Simulation summary

Within r2SCAN, Sc-substituted polar orthorhombic Hf0.5Zr0.5O2 with Sc on 6.25% of cation sites and 1.56% of the O sites vacant to compensate it ((001) film at 0% biaxial strain, one quasi-random Hf15Zr15Sc2O63 cell, single domain, axis 1 the long one and 3 along the polarization as counted from fluorite) (remark: not checked against measurements) is found to have an out-of-plane d33,f of a substrate-clamped film of -2.99 pm/V. Within HSE06, the Au_Si-F_i complex in diamond cubic Si in Fd-3m (charge 0, spin 1, about Cs symmetry, nucleus: Si with 4 Si at 2.36 Å, 3.72 Å from the atom with the most spin, mean of 2 alike) (remark: the ground state is unsure) is found to have a net spin within the atom's Voronoi cell of 0.022 electrons, a s-orbital spin population in the atom's PAW sphere of 0.002 electrons, an integrated p spin density inside the atomic PAW sphere of 0.007 electrons and a d-projected spin magnetization within the atom's PAW sphere of 0.001 electrons. Within r2SCAN, Ni at the (10-12)[1-210] symmetric tilt grain boundary in hcp Ru (substituting on the most compressed Ru site, one solute atom per 0.69 nm²) (remark: this method missed its lab check) is found to have a solute segregation energy, referenced to a substitutional site in bulk Ru (negative values favour segregation) of -0.56 eV. A C atom (in C8H13HfO; bonded to H, 2 C and Hf; one of 4 alike) of the adsorbed product of the step O-H* + Hf(MeCp)2Me(OMe) → O-Hf(MeCp)Me(OMe)* + MeCpH on hydroxylated monoclinic HfO2(-111) surface (2.3 terminal OH/nm², 2.3 bridging OH/nm²) (coverage 0.76 per nm²) was studied in PBEsol ΔSCF on r²SCAN+rVV10 geometries (remark: its lab check passed, but had no case like this; the product may have lower forms), where its carbon 1s ionisation energy referred to the adsorbate-free surface's vacuum level after calibration against a single measured line equals 289.62 eV.